Simulation summary

We ran r2SCAN+rVV10 on Mo/Cu(2 ML)/Ru(0001) (single adatom, pseudomorphic film) (remark: this method missed its lab check on metal adatoms; a lower site may have been missed; functionals disagree on its spin; the added element's arrangement is assumed; one such structure, met by chance) and found that its adsorption energy vs. the gas-phase atom in the incorporated or restructured geometry is -3.299 eV.